{"formula": "amorphous HfO2–SiO2–Al2O3–Y2O3 (50.3 mol% HfO2, 38 mol% SiO2, 6.1 mol% Al2O3, 5.6 mol% Y2O3)", "xc": "r2SCAN+rVV10", "remark": "a learned potential made the glass", "harmonic heat capacity (500 K) [J/(g K)]": 0.464, "harmonic heat capacity (600 K) [J/(g K)]": 0.486}
{"formula": "amorphous Si0.7B0.24Al0.06O1.42N0.29", "xc": "r2SCAN+rVV10", "remark": "a learned potential made the glass; the cells have voids", "harmonic heat capacity (500 K) [J/(g K)]": 1.02, "harmonic heat capacity (600 K) [J/(g K)]": 1.09}